## orthorhombic AsMg4Si [Cmmm]
r²SCAN results
calculated energy gap: 0.00 eV

## tetragonal AlMoO6Re [P4_2nm]
HSE results
calculated energy gap: 0.13 eV